Simulation summary

| Crystal | Symmetry | System | Theory | Remark | Result |
|---|---|---|---|---|---|
| N vacancy near the Si$_{3}$N$_{4}$/Al$_{0.25}$Ga$_{0.75}$N interface, polar faces of Al$_{0.25}$Ga$_{0.75}$N | - | depth 4.0 Å in a-Si$_{3}$N$_{4}$ from interface 2 with the N face (000$\bar{1}$) of Al$_{0.25}$Ga$_{0.75}$N, site with 3 Si neighbours | TASK | one site in one model; not converged with the cell's size; the same calculation in HSE06 missed its lab check | thermodynamic charge-state transition energy (+3/+1) from the valence band top of Al$_{0.25}$Ga$_{0.75}$N 1.51 eV |
| Au | Fm-3m | free-standing 0.24 nm thick (111) film, 1 atomic layer, 300 K, current along [1-21] | PBEsol on rescaled r2SCAN geometries | not checked against measurements | width-normalised ballistic conductance for a chemical potential shift of -0.2 eV 2.71 G₀/nm; width-normalised ballistic conductance for a chemical potential shift of -0.1 eV 2.83 G₀/nm; width-normalised ballistic conductance for a chemical potential shift of +0.1 eV 2.91 G₀/nm; width-normalised ballistic conductance for a chemical potential shift of +0.2 eV 2.95 G₀/nm |
| dissociation of adsorbed H$_{2}$ into 2 H adatoms on Rh(111) at a Cp coverage of 2.5 nm⁻² | - | lateral cell area: 1.57 nm² | optB88-vdW//rev-vdW-DF2 | the same calculation in rev-vdW-DF2 missed its lab check on clean surfaces' barriers; the top lies below the separated reactants or products | E$_{a}$ of the reverse step, with the products adsorbed apart as the reference 0.63 eV; saddle-point energy with respect to the gaseous reactant -0.15 eV |
| As(OH)⁺ + H + 2e⁻ channel in electron ionization of gaseous AsH(OH) | - | - | CCSD(T)//ωB97X-D3(BJ) | not checked against measurements | 0 K thermochemical limit for the reaction 11.21 eV |
| thermal ALD of ruthenium on Ru(10$\bar{1}$5) with bis(ethylcyclopentadienyl)ruthenium as the precursor and HCOOH as the co-reactant | - | doses: 10 Pa for 2 s then 100 Pa for 10 s, with 5 s purges | a mean-field microkinetic model on optB88-vdW//rev-vdW-DF2 (worse than guessing on published processes) | this model missed its lab check; every site acts as a step edge in the model; the precursor already loosens a ligand as it lands; the model has no sink for the precursor's carbon, so any that stays limits growth | bottom of the ALD process temperature window, scan of 50–400 °C 400 °C |
| wurtzite AlN co-doped with Ca (8.33% of cation sites) and Ti (8.33% of cation sites) | - | (0001) growth plane, +1% biaxial strain, disorder represented by a single quasi-random Al$_{40}$Ca$_{4}$Ti$_{4}$N$_{48}$ supercell | r2SCAN+rVV10 | not checked against measurements | unit-cell dimension a 3.212 Å; c-axis length 4.979 Å |
| V_O filled by one H in amorphous In-Ga-O, In:Ga = 2:1 | - | - | HSE06 (relaxed in HSE06) | a learned potential made the glass; not checked against measurements | σ(ΔE) over sites per H for vacancy filling from H$_{2}$(g), q$_{empty}$ = 0, q$_{filled}$ = +1, E$_{F}$ = E$_{CBM}$ 0.21 eV |
| CaF$_{2}$ | Fm$\bar{3}$m, cubic | O$_{\mathrm{F}}$ | r2SCAN with HSE06 band edges | such peaks were too low in GaN; this method missed its lab check on levels | free-to-bound emission peak (radiative electron capture, initial q = 0) 3.32 eV |
| W(110) (clean surface) | - | surface W atom (bonded to 10 W, and to S of the adsorbate; level with the adsorbate-free surface's top heavy atom; one of 3 alike) beside reacted H2S (split into S (on W) and 2 × H (on W)), surface coverage 0.88 nm⁻² | PBEsol ΔSCF on r2SCAN+rVV10 geometries | its lab check passed, but had no case like this; other products may be lower | W 4f7/2 core-level binding energy relative to E$_{F}$ (calibrated against one experimental peak) 31.27 eV; W 4f7/2 core-level shift with respect to the substrate line -0.12 eV |
| CoCl$_{2}$ + Al(CH$_{3}$)$_{3}$ → Co(CH$_{3}$)Cl + Al(CH$_{3}$)$_{2}$Cl (gas-phase ligand exchange) | - | - | collision-limit rate theory on PW6B95-D3(BJ)//ωB97X-D3(BJ) | not checked against measurements; no saddle was found, and the real rate may be far lower; the pair may be trapped as a complex | log10 of the upper-bound bimolecular rate constant in cm³/(molecule·s) at 100 °C (high-pressure limit) -9.5; log10 of the upper-bound bimolecular rate constant in cm³/(molecule·s) at 200 °C (high-pressure limit) -9.4; log10 of the upper-bound bimolecular rate constant in cm³/(molecule·s) at 300 °C (high-pressure limit) -9.4; log10 of the upper-bound bimolecular rate constant in cm³/(molecule·s) at 400 °C (high-pressure limit) -9.4 |
| InP | - | Bi$_{\mathrm{P}}$, charge q = 0, n$_{def}$ = 1×10²⁰ cm⁻³ | HSE06 (partly with r2SCAN force constants) + T-matrix and Boltzmann transport | the same calculation in r2SCAN missed its lab check | κ$_{L}$ (300 K, boundary MFP 20 nm) 3.86 W/mK; κ$_{L}$ (300 K, boundary MFP 100 nm) 8.26 W/mK; κ$_{L}$ (300 K, boundary MFP 1000 nm) 14.9 W/mK |
| amorphous In-Ga-Zn oxide (In:Ga:Zn = 4:1:1) | - | O atom (bonded to 2 In, 1 Ga and 1 Zn; 2.78 Å from the defect) at an O vacancy holding two H (charge 0; as two H on metals; the missing O was bonded to 3 In and 1 Ga; nearest metals In at 2.2 Å, In at 2.2 Å, In at 2.2 Å, Ga at 2.3 Å and In at 3.1 Å) | r²SCAN | such values missed their lab check; a learned potential made the glass | C_Q (e²qQ/h) of ¹⁷O -2.94 MHz; quadrupolar asymmetry 0.44 |
| rhombohedral YOF | R$\bar{3}$m, rhombohedral | B$_{\mathrm{i}}$ | HSE06 | a lower state may be missing; the host's gap may be too narrow; this method missed its lab check | (3+/+) transition level above the valence band 4.45 eV; (3+/+) transition level below the conduction band 2.18 eV; (+/0) donor level above the valence band 4.70 eV; (+/0) donor level below the conduction band 1.93 eV; (2-/3-) triple acceptor level above the valence band 5.77 eV; (2-/3-) triple acceptor level below the conduction band 0.86 eV |
| wurtzite-type AlN with indium substituted on 8.33% of the cation sites | - | (0001) growth plane, +3% biaxial strain, disorder represented by a single quasi-random Al$_{44}$In$_{4}$N$_{48}$ supercell | r2SCAN+rVV10 | - | ECN(Al) 4.0; average bond length of Al 1.923 Å; ECN(In) 4.0; average bond length of In 2.138 Å; ECN(N) 3.9; average bond length of N 1.931 Å |
| Si | - | Ta$_{\mathrm{Si}}$, charge -1, spin 1, about Td symmetry, nucleus: Ta with 4 Si at 2.49 Å, part of the defect and with the most spin | HSE06 | transition-metal guests' couplings missed their lab check; the orbital term is left out, and may be large; the isotropic part lacks core polarization; in a test radical the isotropic part was over 25% off the all-electron value | tantalum-181 axial hyperfine constant (A∥ − a)/2 0.00 MHz |
| gaseous MgEtCl⁻ | - | doublet, anion of: chloro(ethyl)magnesium | ωB97X-D3(BJ) | - | Mg–C distance (center to ligand) 2.150 Å; Mg-Cl internuclear distance 2.323 Å; carbon–magnesium–chlorine angle 117 degrees |
| amorphous La2Si2O7 | - | reaction Si-O + H2O → Si-OH + H-O of one molecule with one Si-O bond, at one 1.6 Å bond picked as typical, with the attacked Si bonded to 4 O, and the leaving O to 1 Si and 2 La at angles of 124° and 134° to the bond, before the molecule comes | r2SCAN+rVV10 | a learned potential made the glass | Bader charge on Si at the site of attack 3.22 e; net Bader charge on the departing O -1.55 e |
| CoSi | P2$_{1}$3, cubic | Mg$_{\mathrm{Si}}$ | r²SCAN | - | ΔV$_{rel}$, 216-site supercell 5.2 Å^3; nearest defect atom–Co distance 2.40 Å; Bader charge on the Mg point-defect atom 1.60 e |
| an isolated pair of neutral Na and Pt atoms | - | lowest electronic state found, head-on collision, by centre-of-mass energy | scalar-relativistic CCSD(T) | not checked against measurements; lacks spin-orbit coupling, which matters here | distance of closest approach r$_{0}$ at E = 1 eV 1.833 Å; distance of closest approach r$_{0}$ at E = 3 eV 1.707 Å; distance of closest approach r$_{0}$ at E = 10 eV 1.488 Å; distance of closest approach r$_{0}$ at E = 30 eV 1.262 Å; distance of closest approach r$_{0}$ at E = 100 eV 1.000 Å |
| p(2×1)-O/Mo(110) (0.5 ML, threefold hollow) | - | surface Mo atom (bonded to O, H and 10 Mo, and to O of the adsorbate; 1.2 Å below the adsorbate-free surface's top heavy atom) beside the adsorbed product of the step H2O → OH* + H* (H2O dissociates at a bond to H), surface coverage 0.89 nm⁻² | r2SCAN ΔSCF on r2SCAN+rVV10 geometries | the product may have lower forms | Mo 3d5/2 core-level binding energy relative to E$_{F}$ (calibrated against one experimental peak) 228.29 eV; Mo 3d5/2 core-level shift with respect to the substrate line 0.39 eV; initial-state Mo 3d5/2 chemical shift referenced to the substrate signal 0.52 eV; final-state term of ΔE$_{B}$(Mo 3d5/2) relative to the substrate peak -0.13 eV |
| dissociative attachment process e + TeHBr → H⁻ + TeBr in the gas phase | - | - | ωB97M-V//ωB97X-D3(BJ) | not checked against measurements | 0 K thermochemical limit for the reaction 1.76 eV |
| V_As near the interface of Al$_{2}$O$_{3}$ with cation-terminated In$_{0.5}$Ga$_{0.5}$As(001) | - | 4.8 Å in from the Al$_{2}$O$_{3}$-covered, cation-terminated bottom (001) surface of In$_{0.5}$Ga$_{0.5}$As, interface 2, site coordinated to 2 Ga and 2 In | HISS | one site in one model; shallow levels aren't counted | defect charge q stable over the whole In$_{0.5}$Ga$_{0.5}$As bandgap 1 e |
| N2 adsorbed on bare Ti(0001) | - | coverage 0.84 per nm², intact | rev-vdW-DF2 | the program warned about an electronic state | shortest bond length between an N atom of the adsorbate and an Ti atom of the surface 1.94 Å |
| clean, distorted cubic TaN(100) surface | - | C atom (bonded to 3 H and N; one of 2 alike) of intact adsorbed SiMe3(NMe2), surface coverage 0.65 nm⁻² | RPBE ΔSCF on r2SCAN+rVV10 geometries | its lab check passed, but had no case like this; the thin slab distorts; the surface is metastable, as it has a lower form; the slab is probably too thin, so it may be 0.4 eV off; at best metastable, as a reacted form is lower; the hole is probably overscreened in this small cell | C 1s core-level binding energy relative to E$_{F}$ (calibrated against one experimental peak) 286.85 eV |
| two-atom system of uncharged Ca and Hf in free space | - | pair energy minus the sum of the isolated-atom energies, lowest state found | scalar-relativistic LDA | not checked against measurements; lacks spin-orbit coupling, which matters here | V(r = 1.6 Å) 10.33 eV; V(r = 1.8 Å) 3.927 eV; V(r = 2 Å) 1.144 eV; V(r = 2.2 Å) 0.109 eV; V(r = 2.4 Å) -0.422 eV; V(r = 2.6 Å) -0.894 eV |
| product complex of the gas-phase ligand exchange Rh(acac)(cod) + Al(CH3)3 → Rh(CH3)(cod) + Al(acac)(CH3)2 | - | singlet; acac: acetylacetonate, cod: 1,5-cyclooctadiene | r2SCAN-D4//ωB97X-D3(BJ) | not checked against measurements | ΔH_298 with respect to the isolated reactants -160.4 kJ mol⁻¹ |
| fluorinated α-Al2O3(0001), with 5.1 terminal F and 5.1 bridging F per nm² | - | surface Al atom (bonded to 2 F and 2 O; 1.6 Å below the surface's top heavy atom; one of 7 alike) | HSE06 ΔSCF on r2SCAN+rVV10 geometries | its lab check passed, but had no case like this; its calibration, in a metal, may not carry over | Al 2p3/2 BE (vs. E$_{vac}$, one-point calibration to experiment) 82.86 eV |
| H-transfer step from adsorbed HN(CH$_{3}$)$_{2}$ to the Co(0001) surface, HN(CH$_{3}$)$_{2}$* → CH$_{3}$NHCH$_{2}$* + H* | - | - | optB88-vdW//rev-vdW-DF2 | the same calculation in rev-vdW-DF2 missed its lab check | activation energy from the adsorbed reactant 0.96 eV; saddle-point energy with respect to the gaseous reactant -0.19 eV |
| P-substituted Si$_{3}$Ge (P-4m2 host, 2.08% P occupancy of the Si sites, 7.5×10²⁰ dopants per cm³) | - | ordered alloy, periodic array of neutral dopants, site beside 4 Si, at the undoped r2SCAN lattice, site symmetry -42m, no spin-orbit coupling | TASK on r2SCAN geometries | not checked against measurements; another form is close in energy, and other methods may prefer it | electron Fermi energy (E$_{F}$ − E$_{c}$) from the unperturbed host band structure at the same carrier concentration 0.456 eV; DOS(E$_{F}$) of the pristine host under equivalent rigid-band electron doping 4e+21 per eV per cm³ |
| elementary step TaBr$_{5}$(ads) + Al(ads) → TaBr$_{4}$(ads) + AlBr(ads) on the Al-terminated (110) surface of Al$_{3}$Ta | - | - | optB88-vdW//rev-vdW-DF2 | the same calculation in rev-vdW-DF2 missed its lab check; the saddle has no imaginary mode on a rigid slab; a lower path, on which other bonds change too, may exist; further bonds break past the saddle | energy barrier measured from the isolated adsorbed reactants 0.61 eV |
| clean (010) face of orthorhombic NiSi (Pnma, shortest axis b) | - | O atom (in C5CrO5; bonded to C; one of 4 alike) of reacted Cr(CO)6 (split into C5CrO5 (on Ni and Si) and CO (on Ni)), surface coverage 0.89 nm⁻² | PBEsol ΔSCF on r2SCAN+rVV10 geometries | its lab check passed, but had no case like this; the thin slab distorts; the surface is metastable, as it has a lower form; other products may be lower | O 1s core-level binding energy relative to E$_{F}$ (calibrated against one experimental peak) 532.54 eV |
| clean Si-Co-Si trilayer-terminated CoSi$_{2}$(111) | - | Si atom (in C6H16NSi; bonded to 2 H and N, and to Co and Si of the surface) of reacted SiH3(NiPr2) (split into C6H16NSi (on Co and Si) and H (on Co and Si)), surface coverage 0.91 nm⁻² | RPBE ΔSCF on r2SCAN+rVV10 geometries | its lab check passed, but had no case like this; other products may be lower | Si 2p3/2 core-level binding energy relative to E$_{F}$ (calibrated against one experimental peak) 99.88 eV; Si 2p3/2 core-level shift with respect to the substrate line 0.38 eV |